We ran PBEsol on Bi2 O2 S1 in Pnnm and found that its formation energy per atom is -1.03 eV atom⁻¹.
We ran LDA on Cu1 Hf1 Zn1 Zr1 in P4mm and found that its mean density of states in a window of roughly ±0.2 eV centred on E$_{F}$ is 0.976 states/eV per atom and its mean Fermi velocity ⟨v$_{F}$⟩ is 2.346 10⁵ m/s.
We ran N12 on diamond (C) ([001], [110] shear strain component = +1.12%) and found that its energy relative to the unstrained structure is 1.203 meV atom⁻¹ and its shear stress σ$_{s}$ is 6.216 GPa.
We ran r2SCAN on Au4 Ca1 Pd1 in F-43m and found that its ρ is 13.39 g/cm^3, its mean distance to the closest neighbouring atom is 2.888 angstrom, its unit-cell edge length a is 7.738 angstrom and its avg. NN distance at the Au site (6 neighbors) is 2.736 angstrom.
We ran SCAN on Br2 Cl2 K1 Na2 Tl1 in P2/m (remark: doubtful) and found that its direction-averaged hole mass m$_{h}$ (harmonic mean) is 1.278 mₑ.
We ran CHGNet 0.3.0+D3(BJ) (machine-learned potential) on La2 Mg1 O6 Ti1 in C2/m (under uniaxial strain of +2.4% in the [001] direction) and found that its energy relative to the unstrained structure is 4.163 meV atom⁻¹ and its uniaxial tensile stress (negative in compression) is 4.646 GPa.
We ran GFN1-xTB (tight binding) on As2 Ga4 In1 P3 in Imm2 and found that its Hill shear modulus is 34.52 GPa, its Young's modulus (Voigt–Reuss–Hill average) is 88.35 GPa, its Hill-averaged Poisson ratio is 0.280, its Vickers hardness (empirical model) is 5.212 GPa, its longitudinal wave speed c$_{L}$ in a polycrystal is 4.993 km s⁻¹ and its transverse elastic wave velocity in the polycrystal is 2.761 km s⁻¹.
We ran PBEsol on Ge1 Pt2 Sn1 Ti2 in R3m and found that its formation energy per atom is -0.86 eV atom⁻¹.
We ran optB88-vdW on δ-Pd2Al3 in P-3m1 (at 3 GPa) and found that its calculated bandgap energy is 0.00 eV.
When Li2 Sb1 Se4 Y1 in P2/m is calculated with LDA, the direction-averaged hole mass m$_{h}$ (harmonic mean) is 0.246 mₑ.
When Ti3Si2 in P4/mbm is calculated with r²SCAN+SOC, the formation energy per atom is -0.81 eV atom⁻¹.
We ran HSE06 on Zr3SiSe in Cmcm and found that its lowest zone-centre optic mode frequency (negative when imaginary) is 81.44 cm⁻¹.
When Ga1 Ta3 in P4/mmm is calculated with HSE06, the mean density of states in a window of roughly ±0.2 eV centred on E$_{F}$ is 0.436 states/eV per atom.
When SrAgZn2In in Imm2 is calculated with MACE-MPA-0 (machine-learned potential), the formation energy per atom is -0.25 eV atom⁻¹.
We ran PBEsol on ordered In$_{0.25}$Al$_{0.75}$As in R3m and found that its calculated bandgap energy is 0.92 eV.
We ran PBEsol on Co2 In3 Ti3 in P-62m (lattice parameters set to Zr$_{3}$Co$_{2}$In$_{3}$ values) (remark: without LO-TO splitting) and found that its highest optical phonon frequency at Γ is 221 cm⁻¹.